Simulation summary

| Compound | Case | Functional | Remark | Result |
|---|---|---|---|---|
| unsupported 6-cation-layer (001) slab cleaved from ferroelectric o-ZrO2 (Pca21) | polar direction [001], 1×2 periodicity, OH⁻/H⁺ adsorbed on the positive/negative surface, 2 of each ion per 53 Å² cell | HSE06 on r2SCAN+rVV10 geometries | not checked against measurements; sensitive to the arrangement of H; the k-mesh can miss a band edge | electron affinity from the bulk CBM at the positive polar surface 1.98 eV; electron affinity from the bulk CBM at the negative polar surface 0.98 eV |
| unsupported 3-cation-layer (111) slab cleaved from ferroelectric o-Hf0.5Zr0.5O2 (Pca21) | c-axis polarization, alternating hafnium and zirconium planes, uptake of 1 OH⁻ per 45 Å² on the positive face and as many H⁺ on the negative face | r2SCAN+rVV10 | not checked against measurements; sensitive to the arrangement of H; the k-mesh can miss a band edge | electron affinity from the bulk CBM at the positive polar surface 2.44 eV; electron affinity from the bulk CBM at the negative polar surface 2.01 eV |
| unsupported 4-cation-layer slab model of the rutile (P42/mnm) TiO2 (110) surface | 2×1 lateral supercell (A = 38 Å²), top and bottom surfaces each carrying 5 H2O | one-shot HSE06 on r2SCAN+rVV10 orbitals and geometries | not checked against measurements; some molecules are loosely bound and turn easily; sensitive to the arrangement of H; one-shot gaps come out too wide in this compound; the k-mesh can miss a band edge | mean electron affinity χ of the two faces, referenced to the bulk conduction band minimum 3.51 eV |
| unsupported 6-cation-layer (001) slab cleaved from ferroelectric o-HfO2 (Pca21) | 1×2 slab, polar c axis, 1 added F⁻ at the positive face and as many F on O sites at the negative face per 52 Å² cell | HSE06 on r2SCAN+rVV10 geometries | not checked against measurements; the k-mesh can miss a band edge | electron affinity from the bulk CBM at the positive polar surface 2.93 eV; electron affinity from the bulk CBM at the negative polar surface 3.15 eV |
| a free-standing (110) film of 12 cation layers cut from rock salt (Fm-3m) ZnO | bare | r2SCAN+rVV10 | not checked against measurements; the k-mesh can miss a band edge | mean electron affinity χ of the two faces, referenced to the bulk conduction band minimum 4.10 eV |
| freestanding (11-20)-oriented α-Al2O3 (corundum structure, R-3c) film 2 cation layers thick | indices based on a 4.8 × 4.8 × 13.0 Å unit cell, bare surfaces | r2SCAN+rVV10 | not checked against measurements; it may have no barrier to the lower form; only metastable; the k-mesh can miss a band edge | mean electron affinity χ of the two faces, referenced to the bulk conduction band minimum 1.23 eV |
| free-standing fluorite (Fm-3m) CeO2(111) slab with 3 cation layers | uncovered surfaces | r2SCAN+rVV10 | not checked against measurements; the k-mesh can miss a band edge | mean electron affinity χ of the two faces, referenced to the bulk conduction band minimum 4.48 eV |
| unsupported 6-cation-layer slab model of the rutile (P42/mnm) SnO2 (101) surface | 27 Å² surface cell, 1 HCl added to each of the top and bottom faces | one-shot HSE06 on r2SCAN+rVV10 orbitals and geometries | not checked against measurements; sensitive to the arrangement of H; a one-shot gap may be too wide; the k-mesh can miss a band edge | mean electron affinity χ of the two faces, referenced to the bulk conduction band minimum 6.27 eV |